Computed values

crystal, space group, functional, remark, Pugh's ratio B/G, longitudinal acoustic velocity [km s⁻¹], shear-wave speed cs [km s⁻¹], average sound speed v_avg [km s⁻¹], Debye temperature (ΘD) [K], minimum lattice thermal conductivity [W/m-K]
BaMgZnAl2, Imm2, r²SCAN, "metallic, and in good metals electrons carry most of the heat", 1.35, 4.92, 3.01, 3.32, 340, 0.72
K2Cu2ThS4, C2/m, r²SCAN, -, 1.99, 3.92, 2.15, 2.40, 251, 0.56
Gd4MgIr, F-43m, r²SCAN, "metallic, and in good metals electrons carry most of the heat", 2.22, 3.25, 1.73, 1.93, 190, 0.41
TaMnFeGa, F-43m, r²SCAN, "metallic, and in good metals electrons carry most of the heat", 2.71, 4.70, 2.34, 2.62, 322, 0.89
YPdGa5, P4/mmm, r²SCAN, "metallic, and in good metals electrons carry most of the heat", 2.08, 4.49, 2.43, 2.71, 306, 0.75
CaMg2In, Pmmn, r²SCAN, "metallic, and in good metals electrons carry most of the heat", 1.60, 4.59, 2.68, 2.97, 297, 0.62
VFe2Pt8, C2/m, r²SCAN, "metallic, and in good metals electrons carry most of the heat", 2.71, 4.45, 2.21, 2.48, 302, 0.82
C12H10N4O2, P21/c, r²SCAN+rVV10, -, 2.12, 4.11, 2.21, 2.47, 356, 1.1
Y3Fe6Co2Ni, R-3m, r²SCAN, "metallic, and in good metals electrons carry most of the heat", 2.01, 5.20, 2.84, 3.17, 378, 0.97
Sr2IrPdIn4, Amm2, r²SCAN, "metallic, and in good metals electrons carry most of the heat", 1.99, 3.45, 1.89, 2.11, 216, 0.48
CuFeCr2O7, P1, r²SCAN+U, -, 2.02, 6.13, 3.35, 3.73, 490, 1.4
C22H42Si2, P-1, r²SCAN+rVV10, -, 1.95, 4.03, 2.22, 2.48, 363, 1.1